## Si(111) with one H on each top Si atom, etch step (*Si)3SiI + I(g) → (*Si)2SiI2 + *Si• (I• breaking the Si-Si back bond), lateral cell area of 1.15 nm²
rev-vdW-DF2//r2SCAN+rVV10 results
remark: not checked against measurements; without the halogen atom's spin-orbit coupling
reactant adsorption energy before reaction (negative means binding): -0.55 eV

## β-Si₃N₄(0001) surface with 6.0 NH₂/nm² and 6.0 NH/nm², reaction N-SiH(NMe2)2* + NH2 → N-SiH(NMe2)(NMeCH2)* + NH3 (hydrogen abstraction by a radical; following N-H* + SiH(NMe2)3 → N-SiH(NMe2)2* + HNMe2; the grafted Si is bonded to one NH of the surface), periodic cell with a 1.50 nm² cross section
rev-vdW-DF2//r2SCAN+rVV10 results
remark: not checked against measurements; no other adsorption site was searched
E_ads before reaction (negative = bound): -0.27 eV

## hydroxylated In₂O₃ (bixbyite) (111), 3.4 bridging OH/nm^2, reaction OH* + HCOOH → O2CH* + H2O (surface group's replacement), 1.78 nm² slab cell
ωB97M-V//r2SCAN+rVV10 results
remark: not checked against measurements; a more strongly bound state lies off this path
reactant adsorption energy (negative if bound): -0.87 eV

## Cl-covered Ge(001)-2×1, reaction BH3(g) + Cl* → BH2* + HCl(g) (exchange with a surface group; the two bonds swap partners) at a surface Sn atom next to Ge, 2.56 nm² cell
ωB97M-V//r2SCAN+rVV10 results
remark: not checked against measurements
reactant adsorption energy (negative if bound): -0.47 eV
reaction energy from separated reactants to separated products: 0.38 eV

## SiO₂(101) (α-cristobalite, 4.9 single silanols/nm²), reaction OH* + tBuOH → OtBu* + H2O (surface group's replacement), periodic cell with a 1.63 nm² cross section
HSE06-D3(BJ)//r2SCAN+rVV10 with a CCSD(T) cluster correction results
remark: not checked against measurements
E_ads before reaction (negative = bound): -0.94 eV
reaction energy from separated reactants to separated products: -0.19 eV
E(adsorbed products before desorption) − E(separated reactants): -0.80 eV
desorption energy of the gas-phase product: 0.61 eV

## otherwise uncovered (101̄0) surface of InN, reaction H2(g) + Cl* → H* + HCl(g) (exchange with a surface group; the molecule's H atom bonds to the surface group's Cl atom, and the rest of the molecule stays on the surface) at a surface In atom, H adsorbed on a neighbouring N atom, 1.61 nm² slab cell
rev-vdW-DF2//r2SCAN+rVV10 results
remark: not checked against measurements
reactant adsorption energy (negative if bound): -0.11 eV
reaction energy from separated reactants to separated products: 1.20 eV
energy of reaction from isolated reactants to adsorbed products, before any product desorbs: 0.95 eV
desorption energy of the gaseous product: 0.25 eV

## hydroxylated β-Ga₂O₃(010) with a terminal-OH coverage of 5.8 per nm² and a bridging-OH coverage of 5.8 per nm², reaction O-SnMe3* + H2O → O-SnMe2(OH)* + CH4 (co-reactant's ligand exchange; following O-H* + SnMe4 → O-SnMe3* + CH4; the grafted Sn is bonded to one O of the surface), 1.37 nm² slab cell
rev-vdW-DF2//r2SCAN+rVV10 results
remark: not checked against measurements
reactant adsorption energy (negative if bound): -0.83 eV
reaction energy from separated reactants to separated products: -0.92 eV
reaction energy from separated reactants to separated products, best site found: -0.96 eV
energy of reaction from isolated reactants to adsorbed products, before any product desorbs: -1.06 eV
desorption energy of the gaseous product: 0.14 eV

## amorphous HfF₄, ligand transfer F* + BBr3 → Br* + BFBr2, which hands Br to a top Hf atom (originally bonded to 6 F), lateral cell area of 1.39 nm²
r2SCAN+rVV10 results
remark: not checked against measurements; one site of one small amorphous model
reactant adsorption energy before reaction (negative means binding): -0.72 eV
reaction energy from the separated reactants to the separated products: -0.47 eV
energy of reaction from the isolated reactants to the adsorbed products, without desorption: -0.77 eV
product desorption energy: 0.30 eV